Computed values

Al4CuCo3 in P4/mmm, #123
functional: MACE-MPA-0 (machine-learned potential)
modulus of rigidity (Hill average): 88.69 GPa
Young's modulus (Voigt–Reuss–Hill average): 227.1 GPa
c11: 262.2 GPa
c12: 124.0 GPa
c13: 137.9 GPa
c33: 227.0 GPa

MnMoV6 in P4/mmm, #123
functional: r²SCAN+rVV10
DOS near EF (about ±0.4 eV): 1.187 states/eV per atom